First-principles data

Formula; Symmetry; Functional; Average Bader charge of Cu [e]; Average Bader charge of C [e]; Average Bader charge of N [e]; Average Bader charge of H [e]; Average Bader charge of S [e]
C13H8CuN7S; P2_1/m; r2SCAN+rVV10; 0.79; 0.36; -0.91; 0.10; 0.14